| formula | symmetry | system | method | result |
|---|---|---|---|---|
| GdKFr₂F₆ | P1̄ | Mössbauer signal from 155Gd nuclei | r²SCAN | isomer shift against a source in SmPd3 (Gd) 0.54 mm/s; quadrupole coupling (Gd) 0.05 mm/s; field gradient Vzz (Gd) 0.12 ×10²¹ V/m²; field gradient's asymmetry (Gd) 0.22 |
| RhGd | Pm3̄m | Mössbauer signal from 155Gd nuclei | r²SCAN | isomer shift against a source in SmPd3 (Gd) 0.04 mm/s; quadrupole coupling (Gd) 0.00 mm/s |
| In₂CuMg₃Gd₃ | P6̄2m | Mössbauer signal from 155Gd nuclei | r²SCAN | isomer shift against a source in SmPd3 (Gd) 0.40 mm/s; quadrupole coupling (Gd) -3.90 mm/s; field gradient Vzz (Gd) -8.87 ×10²¹ V/m² |
| CsGdCdS3 | Cmcm | 155Gd Mössbauer spectrum | r2SCAN+rVV10 | isomer shift against a source in SmPd3 (Gd) 0.52 mm/s; quadrupole coupling (Gd) 3.45 mm/s; field gradient Vzz (Gd) 7.84 ×10²¹ V/m²; field gradient's asymmetry (Gd) 0.80 |
| Al₉Ir₃Gd₂ | Cmcm | Mössbauer signal from 155Gd nuclei | r²SCAN | isomer shift against a source in SmPd3 (Gd) 0.54 mm/s; quadrupole coupling (Gd) -1.13 mm/s; field gradient Vzz (Gd) -2.58 ×10²¹ V/m²; field gradient's asymmetry (Gd) 0.58 |
| Ga₂AuMg₃YGd₂ | Amm2 | Mössbauer signal from 155Gd nuclei | r²SCAN | isomer shift against a source in SmPd3 (Gd) 0.38 mm/s; quadrupole coupling (Gd) -3.91 mm/s; field gradient Vzz (Gd) -8.89 ×10²¹ V/m²; field gradient's asymmetry (Gd) 0.82 |
| UGd₂S₅ | Pnma | Mössbauer signal from 155Gd nuclei | r²SCAN | isomer shift against a source in SmPd3 (Gd) 0.64 mm/s; quadrupole coupling (Gd) 3.57 mm/s; field gradient Vzz (Gd) 8.11 ×10²¹ V/m²; field gradient's asymmetry (Gd) 0.77 |
| OsGdSr₂O₆ | P2₁/c | Mössbauer signal from 155Gd nuclei | r²SCAN | isomer shift against a source in SmPd3 (Gd) 0.46 mm/s |
| GdCa₂O₃ | P3̄m1 | Mössbauer signal from 155Gd nuclei | r²SCAN | isomer shift against a source in SmPd3 (Gd) 0.67 mm/s; quadrupole coupling (Gd) -1.56 mm/s; field gradient Vzz (Gd) -3.55 ×10²¹ V/m²; field gradient's asymmetry (Gd) 0.18 |
| Ta₄GdO₁₂ | Pm | Mössbauer signal from 155Gd nuclei | r²SCAN | isomer shift against a source in SmPd3 (Gd) 0.61 mm/s; quadrupole coupling (Gd) 4.70 mm/s; field gradient Vzz (Gd) 10.7 ×10²¹ V/m²; field gradient's asymmetry (Gd) 0.07 |
| GdBa₂O₄ | I4/mmm | Mössbauer signal from 155Gd nuclei | r²SCAN | isomer shift against a source in SmPd3 (Gd) 0.07 mm/s; quadrupole coupling (Gd) 3.20 mm/s; field gradient Vzz (Gd) 7.28 ×10²¹ V/m²; field gradient's asymmetry (Gd) 0.00 |
| Sn₆V₆Gd | P6/mmm | Mössbauer signal from 155Gd nuclei | r²SCAN | isomer shift against a source in SmPd3 (Gd) 0.55 mm/s; quadrupole coupling (Gd) 1.13 mm/s; field gradient Vzz (Gd) 2.57 ×10²¹ V/m²; field gradient's asymmetry (Gd) 0.12 |
| GdKP₄O₁₂ | C2/c | Mössbauer signal from 155Gd nuclei | r²SCAN | isomer shift against a source in SmPd3 (Gd) 0.61 mm/s; quadrupole coupling (Gd) -1.86 mm/s; field gradient Vzz (Gd) -4.23 ×10²¹ V/m²; field gradient's asymmetry (Gd) 0.96 |
| Al₄IrGd₂Ge₂ | I4/mmm | Mössbauer signal from 155Gd nuclei | r²SCAN | isomer shift against a source in SmPd3 (Gd) 0.56 mm/s; quadrupole coupling (Gd) 0.61 mm/s; field gradient Vzz (Gd) 1.39 ×10²¹ V/m²; field gradient's asymmetry (Gd) 0.35 |
| Al₃RuGd₂ | P6₃/mmc | Mössbauer signal from 155Gd nuclei | r²SCAN | isomer shift against a source in SmPd3 (Gd) 0.26 mm/s; quadrupole coupling (Gd) 4.02 mm/s; field gradient Vzz (Gd) 9.13 ×10²¹ V/m²; field gradient's asymmetry (Gd) 0.00 |
| K3GdNb2O8 | P-3m1 | 155Gd Mössbauer spectrum | r²SCAN | isomer shift against a source in SmPd3 (Gd) 0.50 mm/s; quadrupole coupling (Gd) -4.11 mm/s; field gradient Vzz (Gd) -9.35 ×10²¹ V/m²; field gradient's asymmetry (Gd) 0.00 |
| GdP₇ | P2₁/c | Mössbauer signal from 155Gd nuclei | r²SCAN | isomer shift against a source in SmPd3 (Gd) 0.65 mm/s; quadrupole coupling (Gd) 3.53 mm/s; field gradient Vzz (Gd) 8.01 ×10²¹ V/m²; field gradient's asymmetry (Gd) 0.85 |
| Gd₂Ba₃O₅Br₂ | I4/mmm | Mössbauer signal from 155Gd nuclei | r²SCAN | isomer shift against a source in SmPd3 (Gd) 0.40 mm/s; quadrupole coupling (Gd) 10.81 mm/s; field gradient Vzz (Gd) 24.6 ×10²¹ V/m²; field gradient's asymmetry (Gd) 0.00 |
| Tl₃PdRh₂Y₂Gd | Amm2 | Mössbauer signal from 155Gd nuclei | r²SCAN | isomer shift against a source in SmPd3 (Gd) 0.31 mm/s; quadrupole coupling (Gd) 2.06 mm/s; field gradient Vzz (Gd) 4.68 ×10²¹ V/m²; field gradient's asymmetry (Gd) 0.64 |
| RaGdCuSe3 | Cmcm | 155Gd Mössbauer spectrum | r2SCAN+rVV10 | isomer shift against a source in SmPd3 (Gd) 0.55 mm/s; quadrupole coupling (Gd) 1.38 mm/s; field gradient Vzz (Gd) 3.14 ×10²¹ V/m²; field gradient's asymmetry (Gd) 0.70 |
| GdRhTe | F-43m | 155Gd Mössbauer spectrum | r²SCAN | isomer shift against a source in SmPd3 (Gd) 0.43 mm/s; quadrupole coupling (Gd) 0.00 mm/s |
| SnPdGdLi | F4̄3m | Mössbauer signal from 155Gd nuclei | r²SCAN | isomer shift against a source in SmPd3 (Gd) 0.38 mm/s; quadrupole coupling (Gd) -0.07 mm/s; field gradient Vzz (Gd) -0.166 ×10²¹ V/m²; field gradient's asymmetry (Gd) 0.00 |
| GdNiBC | P4/nmm | 155Gd Mössbauer spectrum | r²SCAN | isomer shift against a source in SmPd3 (Gd) 0.44 mm/s; quadrupole coupling (Gd) 3.76 mm/s; field gradient Vzz (Gd) 8.55 ×10²¹ V/m²; field gradient's asymmetry (Gd) 0.00 |
| Na2LiGdI6 | C2 | 155Gd Mössbauer spectrum | r2SCAN+rVV10 | isomer shift against a source in SmPd3 (Gd) 0.53 mm/s; quadrupole coupling (Gd) -0.59 mm/s; field gradient Vzz (Gd) -1.35 ×10²¹ V/m²; field gradient's asymmetry (Gd) 0.21 |
| K₃Gd(C₂O₄)₃·3H₂O | P1̄ | Mössbauer signal from 155Gd nuclei | r2SCAN+rVV10 | isomer shift against a source in SmPd3 (Gd) 0.59 mm/s; quadrupole coupling (Gd) 1.08 mm/s; field gradient Vzz (Gd) 2.46 ×10²¹ V/m²; field gradient's asymmetry (Gd) 0.86 |
| GdRbTe₂O₈ | C2/c | Mössbauer signal from 155Gd nuclei | r²SCAN | isomer shift against a source in SmPd3 (Gd) 0.56 mm/s; quadrupole coupling (Gd) 2.78 mm/s; field gradient Vzz (Gd) 6.32 ×10²¹ V/m²; field gradient's asymmetry (Gd) 0.75 |
| GdMgGa | P-62m | 155Gd Mössbauer spectrum | r²SCAN | isomer shift against a source in SmPd3 (Gd) 0.40 mm/s; quadrupole coupling (Gd) 5.65 mm/s; field gradient Vzz (Gd) 12.8 ×10²¹ V/m² |
| CaGd2O4 | Fd-3m | 155Gd Mössbauer spectrum | r²SCAN | isomer shift against a source in SmPd3 (Gd) 0.48 mm/s; quadrupole coupling (Gd) -4.78 mm/s; field gradient Vzz (Gd) -10.9 ×10²¹ V/m²; field gradient's asymmetry (Gd) 0.00 |
| Ag₂YGdSe₄ | Cmm2 | Mössbauer signal from 155Gd nuclei | r²SCAN | isomer shift against a source in SmPd3 (Gd) 0.54 mm/s; quadrupole coupling (Gd) -0.28 mm/s; field gradient Vzz (Gd) -0.64 ×10²¹ V/m²; field gradient's asymmetry (Gd) 0.23 |
| VGdO₃ | P1̄ | Mössbauer signal from 155Gd nuclei | r²SCAN | isomer shift against a source in SmPd3 (Gd) 0.48 mm/s; quadrupole coupling (Gd) 5.48 mm/s; field gradient Vzz (Gd) 12.4 ×10²¹ V/m²; field gradient's asymmetry (Gd) 0.15 |
| CaCu5-type Fe₅Gd | - | Mössbauer signal from 155Gd nuclei | r²SCAN | isomer shift against a source in SmPd3 (Gd) 0.25 mm/s; quadrupole coupling (Gd) 6.32 mm/s; field gradient Vzz (Gd) 14.4 ×10²¹ V/m²; field gradient's asymmetry (Gd) 0.00 |
| fcc Gd | - | Mössbauer signal from 155Gd nuclei | r²SCAN | isomer shift against a source in SmPd3 (Gd) 0.10 mm/s; quadrupole coupling (Gd) 1.95 mm/s; field gradient Vzz (Gd) 4.43 ×10²¹ V/m²; field gradient's asymmetry (Gd) 0.00 |